Computed values

## low-density a-InGaZnO$_4$ (ρ = 5.24 g/cm³), In atom (with a share of the trapped electrons; neighbours O at 2.08, 2.30, 2.40 and 2.42 Å; nearest metal Zn at 2.78 Å; 4.0 Å from the defect) at interstitial H (charge -1; as a hydroxyl; nearest metals Ga at 2.4 Å, Zn at 2.5 Å, Ga at 2.6 Å, Zn at 2.6 Å and Zn at 3.0 Å)
r2SCAN meta-GGA results
remark: such values missed their lab check, which had only other elements; a learned potential made the glass; metals trap two of the electrons, and in HSE06 such forms are almost never as stable as charge +1; includes a lasting rearrangement of the glass
nuclear quadrupole interaction constant C_Q(¹¹⁵In): -456 MHz
η (EFG): 0.49